Calculated properties

Formula	Space group	Case	Method	Remark	Result
the reaction CH3CH(CH3)OH* → CH3C(CH3)OH* + H* on Ir(111) precovered with 2.5 Me-amd per nm²	-	1.61 nm² cell, Me-amd: N,N'-dimethylacetamidinate	rev-vdW-DF2	-	C–H distance in the transition state, breaking bond 1.61 Å; absolute value of the transition-state imaginary frequency, frozen slab 808 cm-1; q_Bader(ads) at the TS -0.01 e; zero-point energy contribution to the forward activation barrier -0.16 eV
4H-SiC	P63mc	Mg on Si's site next to Si on C's site, on the quasi-cubic site of C and the quasi-cubic site of Si, net spin 1 μB at charge -1 and 0 μB at charge -2	HISS	the pair isn't bound at some charges; such barriers missed their lab check, and real ones can be far lower	classical thermal barrier for electron capture from the 1D configuration-coordinate model, starting charge state -1 0.24 eV; Marcus activation energy for electron capture by the defect in charge state -1 0.24 eV
CaF2	Fm-3m	vacancy of Ca, net spin 1 μB at charge +1 and 0 μB at charge 0	HISS	this method missed its lab check	(0/+) donor level above the valence band 1.66 eV; (0/+) donor level below the conduction band 8.94 eV
hydroxylated α-Al2O3(0001) with 15.3 bridge-bonded OH per nm², after HCl adsorption of 2.9 per nm²	-	removal of one surface atom as AlCl3(g), 1.37 nm^2 surface supercell	rev-vdW-DF2//r²SCAN+rVV10	not checked against measurements; an upper bound	energy of removal at the most favourable site found, using surface ligands where any are needed 3.81 eV
monoclinic Ga2O3	-	substitutional Pd on the Ga site, charge 0, spin 1/2, on the Ga site with 6 O at a mean 2.00 Å, about C1 symmetry, nucleus: O with 2 Ga at 1.81 to 1.89 Å and 1 Pd at 2.17 Å, 2.17 Å from the atom with the most spin	HSE06	-	p-orbital spin population in the atom's PAW sphere 0.133 electrons
amorphous Ga-Zn oxide (Ga:Zn = 1:5)	-	O atom (neighbours Ga at 1.84 Å (which has 4 O), Zn at 1.91 Å (4 O), Zn at 2.02 Å (4 O); 3.53 Å from the defect) at an O vacancy holding one H (charge -1; as H on metal; the missing O was bonded to 4 Zn; nearest metals Zn at 1.6 Å, Zn at 1.8 Å, Zn at 1.8 Å, Zn at 2.5 Å and Zn at 3.4 Å)	HSE06 ΔSCF on r²SCAN geometries	not checked against measurements; a learned potential made the glass; metals trap two of the electrons, and in HSE06 such forms are almost never as stable as charge +1; without the cell's charged background, about 0.2 eV higher per unit of positive charge	oxygen 1s core-level binding energy minus its mean value in the film without defects -0.61 eV
an extra H atom in amorphous TaC	-	mean over cells, no tunneling	PBEsol + harmonic transition-state theory on rescaled r²SCAN geometries and vibrations	not checked against measurements; the glass itself settled at a site, which makes this unsure; for H in metallic glasses such barriers are mostly above the measured ones; a learned potential made the glass; may be off by several orders of magnitude	log₁₀ D (D in m²/s) at 25 °C -30.1; log₁₀ D (D in m²/s) at 100 °C -25.3; log₁₀ D (D in m²/s) at 400 °C -16.8
Q³ α-cristobalite SiO2(101) surface (4.9 SiOH nm⁻²)	-	band of the antisymmetric deformation of CH3 bonded to Si (6 modes per cell) at the reacting site before the step O-SiMe3* + InMe3 → O-InMe2* + SiMe4 (earlier: SiMe3(NMe2) binds at O-H and loses NMe2 as HNMe2), supercell cross-section 1.6 nm²	PBEsol	not checked against measurements; rough, from few k-points	IR intensity per cell summed over both in-plane directions 6.4 km/mol
the first intermediate in the aqueous cleavage of the Si-N bond of Si(NH2)2F-N(SiH3)2 (a cluster model of silicon nitride) by H2PO4⁻	-	3 further explicit waters, etchant at 1 mol/L, associative path; at this point: adduct	B3LYP-D4/C-PCM	-	Si(central)–N(leaving) bond length 1.747 Å; Si-O bond length (entering group) 1.764 Å; angle subtended at the central atom by the added group and the leaving group 91 °
MgZnO2	Pmc21	interstitial Ni, an ordered alloy	HSE06	a lower state may be missing; less sure for a partly filled d or f shell; the host's gap may be too narrow; this method missed its lab check	(+/2+) double donor level above the valence band 2.60 eV; (+/2+) double donor level below the conduction band 1.27 eV; (0/+) donor level above the valence band 3.35 eV; (0/+) donor level below the conduction band 0.51 eV
an isolated pair of neutral Os and Tl atoms	-	lowest electronic state found, relative to the separate atoms	scalar-relativistic MP2	not checked against measurements	interaction energy ΔE_int at 0.45 Å 8067.4 eV; interaction energy ΔE_int at 1 Å 353.6 eV; interaction energy ΔE_int at 1.1 Å 225.8 eV
wurtzite ZnO alloyed with Ca at 50% of the cation sites	-	0 GPa, Zn24Ca24O48 quasirandom supercell, single configuration	PBEsol	not checked against measurements	basal-plane static dielectric constant at fixed strain 9.17; ε_∥(0) for E ∥ c at fixed strain 15.05
GeS2 in the amorphous state	-	reaction S-S + HBr → S-Br + H-S of one molecule with one S-S bond, typical homopolar bond of 2.06 Å, target S with 1 S and 1 Ge neighbours, departing S with 1 S and 1 Ge neighbours, making 94° with the bond	r²SCAN+rVV10	a learned potential made the glass	zero-point energy correction to the pre-reaction complex energy (relative to the free gas and the empty glass) 0.03 eV; change in zero-point energy from the isolated gas molecule and empty glass to the transition state 0.07 eV; ZPE correction to the reaction energy (from the gas-phase molecule and pristine glass) 0.06 eV
Cl_S-doped HfS2 (P-3m1) at 2.08% site fraction, 6.2×10²⁰ Cl/cm³	-	ordered uncharged dopants in a bulk layered crystal, r2SCAN+rVV10-optimized lattice of the undoped material, spin-orbit effects ignored	HSE06 on r²SCAN+rVV10 geometries	not checked against measurements	ΔE_VBM (doped minus undoped, host cores aligned) -0.066 eV; valence-band-edge spectral weight after doping 97 %; Cl contribution to the valence band maximum 0.6 %; doping-induced conduction band edge shift (aligned at the host cores) -0.049 eV; unfolded spectral weight of the conduction band minimum 88 %; atom-projected weight of Cl at the conduction band edge E_C 0.2 %
h-BN	-	complex of substitutional C on the B site and substitutional Mg on the B site, at the measured lattice, charge -1, spin 1/2, about C1 symmetry, nucleus: B with 3 N at 1.43 to 1.44 Å, 2.47 Å from the atom with the most spin	PBEsol on HSE06 geometries	this charge is never the stable one	a_iso(¹¹B) 0.70 MHz; dipolar hyperfine coupling T of ¹¹B (A∥ = a_iso + 2T) 1.10 MHz; C_Q(¹¹B) 3.30 MHz; Voronoi atomic spin population ρ 0.020 electrons
reaction Ru(Cp)* → Ru(cyclo[CCHCHCHCH])* + H* on Ru(0001) precovered with 3.9 O per nm²	-	cell cross-section 1.02 nm^2	harmonic transition-state theory on r²SCAN+rVV10//rev-vdW-DF2	the same calculation in rev-vdW-DF2 missed its lab check on clean surfaces' barriers; an adsorbate's ring lies on the surface, and has nearly left its metal	log10 of the reverse rate constant in s⁻¹ at 300 °C, per site at unit coverages 9.7